DFT results

According to DFT-PBEsol, Hg5S3Se2 (I-4m2) has an elastic stiffness c44 of 22.80 GPa, a VRH Poisson's ratio of 0.378, an isotropic aggregate V_P of 3.130 km/s, a S-wave velocity of the polycrystalline material of 1.386 km/s and a Debye temperature Θ_D from the average sound velocity of 155.8 K. At the MACE-MPA-0 (machine-learned potential) level, HfMo2CN2 (P-3m1) shows an elastic stiffness c44 of 78.34 GPa.